DFT results

With vdW-DF3-opt1, we obtain for hexagonal KCdP (P6₃/mmc, No. 194) a polycrystalline shear modulus in the Voigt-Reuss-Hill approximation of 22.82 GPa, a VRH Young's modulus of 55.98 GPa, an elastic constant C11 of 102.6 GPa, an elastic constant C12 of 38.78 GPa and an elastic constant C13 of 12.87 GPa. Calculations on rhombohedral NiCoGe₂Si₂ (R3m, No. 160) with DFT (PBEsol) yield an elastic constant C33 of 242.6 GPa, an elastic constant C44 of 56.01 GPa, a direction-averaged Drude plasma frequency of 5.280 eV, an unscreened plasma energy in the basal plane of 5.281 eV, a c-axis unscreened plasma energy of 5.277 eV and a direction-averaged ρλ of 15.73 10⁻¹⁶ Ω m². With rVV10, we obtain for monoclinic ordered Zr₀.₅Ti₀.₅Te₂ (C2/m, No. 12) (+1.2% [100] uniaxial strain) a lowest ω_opt(Γ) (< 0 if imaginary) of 47.82 cm-1. Calculations on B1 zinc selenide ((001)-plane biaxial strain: +1%) with DFT (PBEsol) yield a lowest ω_opt(Γ) (< 0 if imaginary) of 54.64 cm-1. Calculations on orthorhombic GaAlPSb (P222₁, No. 17) with DFT (PBEsol) yield an orientationally averaged effective hole mass (harmonic average) of 0.151 m₀, a polycrystalline shear modulus in the Voigt-Reuss-Hill approximation of 37.10 GPa, a VRH Young's modulus of 93.71 GPa, a largest normal-mode wavenumber at the simulation cell's Brillouin-zone center of 383.6 cm-1, a Voigt-Reuss-Hill Poisson ratio ν_VRH of 0.263 and an empirically estimated Vickers hardness of 5.602 GPa. With DFT (LDA), we obtain for monoclinic Ca₂WO₅ (C2, No. 5) a calculated minimum direct band gap of 3.698 eV. Calculations on tetragonal Ni₄Zn₃Al (I4/mmm, No. 139) (cell parameters taken from Pt₄Zn₃Al) with WC yield an average DOS within approximately ±0.2 eV of the Fermi level of 0.477 states/eV per atom. Calculations on tetragonal Ba₃In₂O₅Se (P4/mmm, No. 123) with hybrid DFT (HSE06) yield a calculated minimum direct band gap of 1.478 eV. With SevenNet-0 (machine-learned potential), we obtain for orthorhombic CsAuPbTe₂ (Cmme, No. 67) (remark: without LO-TO splitting) a highest Γ-point phonon frequency of 167 cm-1. With BEEF-vdW, we obtain for YHfPt4Ge2 (P-6m2) an E_form of -0.86 eV atom⁻¹. Calculations on TaNb2S2Se4 (P3m1) with mTASK yield an average DOS within approximately ±0.2 eV of the Fermi level of 0.566 states/eV per atom. With DFT (PBEsol), we obtain for ScIn2GaN4 (Pmm2) an E_form of -0.41 eV atom⁻¹. Calculations on rhombohedral manganese metasilicate (MnSiO₃) (R3̄, No. 148) ((0001)-plane biaxial strain: +0.8%) with hybrid DFT (HSE06) (remark: without LO-TO splitting) yield a highest Γ-point phonon frequency of 794 cm-1. With hybrid DFT (HSE06), we obtain for monoclinic CoAuBi₃ (P2₁/m, No. 11) ((001)-plane biaxial strain: +2%) an atomic volume of 24.8 A^3/atom. With DFT (PBEsol), we obtain for rhombohedral sodium hydrogen selenide (NaHSe) (R3m, No. 160) an atomic volume of 18.9 A^3/atom. Calculations on orthorhombic KNa₂P (Pmmn, No. 59) (+1.5% biaxial (001) strain at constant perpendicular cell length) with DFT (PBEsol) yield a calculated minimum direct band gap of 0.255 eV.